Crystal & Space group & Theory & Lowest optical phonon at the zone centre (negative if imaginary) [cm⁻¹] \\
\hline
trigonal Cd$_6$SSe$_3$Te$_2$ & #156 & DFT (PBEsol) & 31.41 \\
tetragonal Pb$_2$TiSnO$_6$ & #123 & AM05 & -179.3 \\